Calculated properties

α-cristobalite SiO₂(101) with 4.9 Q³ silanols/nm², C atom (in C4H12NO3Si; bonded to 2 H, O and N) of the adsorbed product of the step O-SiMe2(NMe2)* + O3 → O-SiMe2(NMeCH2-OOOH)* (earlier: SiMe2(NMe2)2 binds at O-H and loses NMe2 as HNMe2), adsorbed at an areal density of 0.61/nm² by r²SCAN on r²SCAN+rVV10 geometries (remark: the product may have lower forms) → atoms-in-molecules (AIM) charge on C in the ground state 0.89 e, atoms-in-molecules (AIM) charge on C with the core vacancy present and its charge counted -0.27 e, adsorbate's uptake of Bader electrons in response to core ionisation (overstates the charge transfer) 0.10